Computed values

With HSE06 (partly with r²SCAN force constants) + T-matrix and Boltzmann transport, we obtain for Mn on Zn's site in wurtzite ZnO [P63mc] (neutral, 5 unpaired electrons, 1e20 defects/cm³) (remark: the same calculation in r2SCAN missed its lab check; leaves out scattering by the defect's spin or reorientation) an average phonon-defect relaxation rate 1/τ at 1.5 THz, force-constant change only of 0.25 ns⁻¹, an average phonon-defect relaxation rate 1/τ at 2 THz, force-constant change only of 0.85 ns⁻¹, an average phonon-defect relaxation rate 1/τ at 3 THz, force-constant change only of 12 ns⁻¹ and an average phonon-defect relaxation rate 1/τ at 4 THz, force-constant change only of 7.0 ns⁻¹.

Calculations on a Ga atom (in C4H10Ga; bonded to 2 C, and to 2 O of the surface) of the adsorbed product of the step O-H* + GaEt3 → O-GaEt2* + C2H6 on (111) facet of In2O3 in the bixbyite structure, hydroxylated to 3.4 bridging OH per nm² (at a coverage of 0.56/nm²) with PBEsol ΔSCF on r²SCAN+rVV10 geometries (remark: its lab check passed, but had no case like this; its calibration, in a metal, may not carry over; the product may have lower forms) yield a Ga 2p3/2 core-level binding energy (CLBE, from the surface's pre-adsorption vacuum level, aligned to one measured peak) of 1120.80 eV.

Calculations on an O atom (bonded to 4 Zn; 3.96 Å from the defect) at interstitial H (charge -1; as a hydroxyl; nearest metals Zn at 2.4 Å, Zn at 2.5 Å, Zn at 2.5 Å, Ga at 2.5 Å and Zn at 2.9 Å) in amorphous multicomponent oxide with In, Ga and Zn cations in a mole ratio of 1:1:2 with HSE06 on r²SCAN geometries (remark: such values missed their lab check; a learned potential made the glass; it may ionize in a larger cell; metals trap two of the electrons, and in HSE06 such forms are almost never as stable as charge +1) yield a C_Q(¹⁷O) of -1.97 MHz.

Calculations on the 24 In atoms in a-In-Zn-O (cation ratio In:Zn = 1:2) (quenched sample no. 4, free of defects) with r²SCAN with semicore states (remark: such values missed their lab check, which had only other elements; a learned potential made the glass) yield an absolute indium-115 quadrupolar coupling C_Q averaged over all indium atoms of 196 MHz, a mean absolute ¹¹⁵In C_Q of the 14 InO5 sites of 185 MHz and a mean absolute ¹¹⁵In C_Q of the 10 InO6 sites of 211 MHz.

With r²SCAN on r²SCAN+rVV10 geometries, we obtain for a C atom (in C2H5S; bonded to 2 H, C and S) of reacted EtSH (split into C2H5S (on Ti) and H (on Ti)) on adsorbate-free Ti (0001) facet (at a coverage of 0.84/nm²) (remark: other products may be lower) an initial-state Bader charge of C (no core hole) of -0.06 e, a Bader charge of C with the core hole (hole charge included) of -1.06 e and a ΔN_Bader of the adsorbate (core-hole state minus ground state, overestimates charge transfer) of 0.76.

With HSE06 on r²SCAN+rVV10 geometries, we obtain for bilayer of CdI2-type ZnCl2 on HfS2 with parallel layers in AbC/BcA stacking (stacking written from the bottom layer up, anion sites capitalized, lattice mismatch fully accommodated by strain) (remark: not checked against measurements) an energy of the valence band top at the Gamma point measured from the vacuum level above of -6.890 eV, a layer-resolved VBM weight (layer 1, numbered bottom to top) of 100 %, a layer-resolved VBM weight (layer 2, numbered bottom to top) of 0.00 %, a M-valley conduction band edge E_c relative to the vacuum level on the upper side of -4.950 eV, a share of the CBM partial charge density in layer 1 from the bottom of 100 % and a share of the CBM partial charge density in layer 2 from the bottom of 0.00 %.

Calculations on the gas-phase protolysis Pt(CH3)2(CO)2 + HBr → Pt(CH3)Br(CO)2 + CH4 with transition-state theory with Eckart tunneling on PBE0-D3(BJ)//ωB97X-D3(BJ) (remark: the same calculation in ωB97M-V missed its lab check on rates) yield a log10 of the bimolecular rate constant in cm³/(molecule·s) at 100 °C (high-pressure limit) of -21.3, a log10 of the bimolecular rate constant in cm³/(molecule·s) at 200 °C (high-pressure limit) of -19.7, a log10 of the bimolecular rate constant in cm³/(molecule·s) at 300 °C (high-pressure limit) of -18.6 and a log10 of the bimolecular rate constant in cm³/(molecule·s) at 400 °C (high-pressure limit) of -17.8.

With optB88-vdW//rev-vdW-DF2, we obtain for the reaction MoBr4* → MoBr3* + Br* on Mo(110) precovered with 10.7 NH per nm² (1.12 nm² cell) (remark: the same calculation in rev-vdW-DF2 missed its lab check on clean surfaces' barriers) a transition-state energy relative to the gas-phase reactant of -3.08 eV.

Calculations on C on O's site in hexagonal La2O3 [P-3m1] (net spin 0 μB at charge +6 and 1 μB at charge +5, in a metastable form at charge +6) with HISS (remark: one charge is never the lowest (negative U); an unsure charge correction; such values missed their lab check) yield a photoluminescence linewidth at 0 K for recombination of a conduction-band electron with the defect in charge state +6 of 0.42 eV.

With LAK on r²SCAN geometries, we obtain for an O atom (bonded to 1 In and 2 Ga; 2.77 Å from the defect) at an O vacancy (charge 0; the missing O was bonded to 1 In and 2 Ga; nearest metals Ga at 1.6 Å, Ga at 1.6 Å, In at 2.3 Å, Ga at 3.5 Å and Ga at 3.8 Å) in amorphous multicomponent oxide with In, Ga and Zn cations in a mole ratio of 2:3:1 (remark: such values missed their lab check; a learned potential made the glass; the sign means little, as η is near 1) a C_Q(¹⁷O) of 3.79 MHz.

With r²SCAN, we obtain for a gallium–gallium defect pair (Ga_Sb–Ga_Sb) in cubic GaSb (lowest-energy configuration for each charge state) (remark: the pair may not be bound; not checked against measurements) a lowest principal value of the elastic dipole tensor for q = -3, E_F = E_VBM (positive = expansive) of -9.8 eV, an elastic dipole tensor, middle principal component, q = -3, E_F at VBM, positive if the defect expands the lattice of -3.9 eV and a highest principal component of the elastic dipole tensor, P_max (charge state -3, Fermi level at the valence band maximum, positive for expansion of the host) of -3.2 eV.

Calculations on the etch step (*Ge)GeH2F + H(g) → *Ge• + GeH3F(g) (H• breaking the last Ge-Ge back bond) on Ge(111) with every top Ge atom bearing a single H (surface area of 1.25 nm² per cell) with RPBE//r²SCAN+rVV10 (remark: not checked against measurements) yield an E_ads before reaction (negative = bound) of 0.03 eV, a net reaction energy including product desorption, relative to the separated reactants of -1.41 eV, an energy of reaction from the isolated reactants to the adsorbed products, without desorption of -1.28 eV and an E_des(product) of -0.13 eV.

Calculations on the etch step *NH2 + *NH → *N + NH3(g) (NH3 forming from NH2 and a neighbouring NH; once the site has reacted with 3 HBr) on bare GaN(10-10) (0.99 nm² cell) with r²SCAN+rVV10 yield a Δμ_⊥ per cell (initial surface → TS, outward positive) of -0.11 e Å, a top of the slab's occupied states relative to vacuum at the end of the step, with any evolved gas removed of -6.87 eV, a lowest unoccupied energy level of the slab relative to vacuum after the reaction step and removal of any gaseous product of -5.13 eV and a shift in the out-of-plane dipole per cell relative to the pre-step surface (positive toward vacuum, after reaction and loss of any volatile product) of -0.11 e Å.

Calculations on the reaction Co* + Cl* + H2O(g) → Co(OH)* + HCl(g) at a top Co atom (originally bonded to 5 Cl) on CoCl2(10-14) (1.49 nm² cell) with ωB97M-V//r²SCAN+rVV10 (remark: not checked against measurements) yield a reaction energy of the ligand's uptake of 0.31 eV.

Calculations on an iridium-for-silicon substitution (Ir_Si) in zinc-blende GeSi [F-43m, No. 216] (ordered cell, defect charge +1) with r²SCAN + T-matrix (remark: not checked against measurements; the real, disordered material conducts heat much less well) yield a lowest resonance frequency in phonon scattering from the phase shifts, including broad resonances of 2.1 THz.

With r²SCAN+rVV10//rev-vdW-DF2, we obtain for cyclo[C(CH2O)CHCHCHCH] adsorbed on Pt(111) (remark: the same calculation in rev-vdW-DF2 missed its lab check) a reaction energy to form it from the gases H2O, CH4 and H2 of 6.44 eV.

Calculations on a Si dangling bond (backed by two O and one Si) near the interface of SiO2 on Si(111) (1.4 Å into the amorphous SiO2 from interface 1, total charge 0, reaction: Si-H → bare Si + H in a nearby bond) with r²SCAN + harmonic transition-state theory (remark: one path at one site in one model; only H's modes are counted, with one too many at the saddle; no tunnelling; the same calculation in HSE06 missed its lab check) yield a forward H/D kinetic isotope effect at 125 °C of 1.3 and a forward H/D kinetic isotope effect at 400 °C of 1.1.

With r²SCAN+rVV10, we obtain for Fe₁ on the siloxane-bridged α-quartz SiO2(0001) surface (remark: this method missed its lab check on barriers; a lower route may have been missed) a ΔE_hop, easy direction of 0.134 eV and an adatom migration barrier for hopping in the second most favorable direction of 0.145 eV.

Calculations on oxygen vacancy near the interface of germanium (001) with SiO2 (5.3 Å into the amorphous SiO2 from interface 2, at a site bonded to 2 Si, Fermi level at the VBM of Ge, against O2 molecules) with HISS (remark: one site in one model; not checked against measurements) yield an E^f (q = +2) of 8.82 eV, an E^f (q = +1) of 8.30 eV and an E^f (q = 0) of 5.45 eV.

Calculations on La on Hf's site next to Ta on Hf's site in HfO2 [Pca21] (charge -1, spin 1/2, about C1 symmetry, nucleus: Hf with 7 O at 2.04 to 2.24 Å, 3.51 Å from the atom with the most spin) with HSE (remark: hardly checked against measurements for such a metal; the electron may be partly the host's own; the isotropic part lacks core polarization) yield a smallest-magnitude principal value of the ¹⁷⁷Hf hyperfine tensor of 17.7 MHz, an intermediate-magnitude principal value of the ¹⁷⁷Hf hyperfine tensor of 18.4 MHz and a ¹⁷⁷Hf HFC principal value A_ii (greatest in magnitude) of 20.2 MHz.

With RPBE, we obtain for Al/V(110) (single adatom) (remark: the same calculation in r2SCAN+rVV10 missed its lab check on metal adatoms; the slab's magnetism may be an artefact) an adatom adsorption energy, E_ads = E(slab+atom) − E(slab) − E(atom) of -3.202 eV.

Calculations on Si(OH)3-SiH2F (Si cluster model), second transition state of Si-Si bond cleavage by F⁻ in aqueous solution (3 further explicit waters, etchant at 1 mol/L, associative path; at this point: Si-Si breaks and H transfer) with ωB97M-V/SMD//B3LYP-D4 yield a Si(central)–Si(leaving) Wiberg index of 0.20, an IAO atomic charge at the Si centre of 1.93 e and an intrinsic atomic orbital (IAO) charge of the departing silicon of 0.27 e.

With ωB97M-V/SMD//B3LYP-D4 with no outer waters, we obtain for the aqueous conversion of [Cr(C2H4NO2)2(H2O)2]⁺ (octahedral, quartet, ligand bound by 2 amine N and 2 carboxyl O) to [Cr(C2H4NO2)(C2H5NO2)(OH)(H2O)2]⁺ (octahedral, quartet, ligand bound by 1 amine N and 2 carboxyl O, protonated at amine N) (balanced by liquid water; ligand, in any protonation state: glycinate) (remark: not checked against measurements) a standard Gibbs energy difference (products − reactants) at 25 °C of 28.5 kJ/mol.

With PBEsol on rescaled r²SCAN geometries, we obtain for S trapped at a vacancy of Mo in Mo3Si [Pm-3n] (S next to 6 Mo and 3 Si, including the vacancy's formation, S taken from S2 gas, removed Mo referred to the pure element) (remark: not checked against measurements) a heat of solution without zero-point correction of 0.97 eV and a ZPE-corrected solution energy (ZPE from r2SCAN) of 1.00 eV.

With RPBE on rescaled rev-vdW-DF2 geometries, we obtain for inward diffusion of O at the Si-terminated NbSi2(10-12) surface (1.0 O atoms/nm², from its most stable site up to 2.15 Å deep to that 2.15 to 4.3 Å deep) (remark: not checked against measurements; a lower route may have been missed; not the effective barrier, as the route passes a lower minimum that would trap the atom) a transition-state energy relative to the initial state, excluding zero-point energy of 1.36 eV.

Calculations on the aqueous cleavage of the Si-Br bond of Si(SiH3)3-Br (a cluster model of silicon after a halogen's etch) by OH⁻ (2 further explicit waters, etchant at 1 mol/L, direct path with no adduct) with PBE0-D3(BJ)/SMD//B3LYP-D4 (remark: this method missed its lab check) yield a Gibbs free energy of the reactant complex relative to the separated reactants at 25 °C of 34.8 kJ/mol and a relative Gibbs energy of the post-reaction complex (25 °C, separated reactants as zero) of -89.3 kJ/mol.

Calculations on gaseous LaCl2(NHtBu)⁺ (doublet, rearranged, cation of: (tert-butylamido)dichlorolanthanum) with ωB97X-D3(BJ) yield a closest La-Cl distance of 2.542 angstrom and an interatomic distance d(La-N) of 2.576 angstrom.

With r²SCAN+rVV10 on rescaled rev-vdW-DF2 geometries, we obtain for subsurface interstitial N under the Al/Rh-terminated RhAl(110) surface (1.3 N atoms/nm², most stable site 2.15 to 4.3 Å deep) (remark: the same calculation in rev-vdW-DF2 missed its lab check on pure metals) an E_abs(N) vs. NH3(g) − 3/2 H2(g) (exothermic if < 0) of 3.76 eV and an energy relative to the N adatom of 2.63 eV.

Calculations on the reaction CHCHCCHCHCHCC* → CHCHCCCHCHCC* + H* on Rh(100) with RPBE//rev-vdW-DF2 (remark: not checked against measurements) yield a ΔE_rxn (species adsorbed separately) of 0.16 eV.

Calculations on a strontium-for-hafnium substitution (Sr_Hf) in HfO4Zr [Pc, No. 7] (polar orthorhombic phase, Hf and Zr in alternate (001) planes, charge -1, spin 1/2, about C1 symmetry, nucleus: Hf with 7 O at 2.04 to 2.25 Å, 3.15 Å from the atom with the most spin) with r²SCAN on HSE06 geometries (remark: this charge is never the stable one) yield a net spin within the atom's Voronoi cell of -0.004 electrons.

With r²SCAN+rVV10 on r²SCAN geometries, we obtain for one impact of a neutral 25 eV Ar atom on Si(100)-(2×1), with one H on each dimer atom, after adding 5.1 HF per nm² (straight down the normal, aimed 1.55 Å off the F atom sitting 0.4 Å above the top and 1.44 Å off the Si atom sitting 0.5 Å below the top, slab at 0 K) (remark: not checked against measurements; a longer run might end differently; one trajectory, not a mean) an E_final − E_initial (relaxed slab + outgoing species at rest vs. untouched slab + free projectile) of 0.67 eV.

Calculations on C migration by the interstitial mechanism in zinc-blende InP [F-43m] (path: the lowest for long-range travel, charge +2) with HSE (remark: a rival form or path lies close; the same calculation in r2SCAN missed its lab check) yield a lowest eigenvalue of the saddle-point elastic dipole tensor relative to the orientation-averaged ground state (positive for lattice expansion) of -8.0 eV, an intermediate principal value of the saddle-point elastic dipole tensor relative to the orientation-averaged ground state (positive = expansive) of 0.4 eV and a maximum eigenvalue of the elastic dipole difference P_saddle − ⟨P_gs⟩, with ⟨ ⟩ the average over orientations (positive = expansive) of 4.6 eV.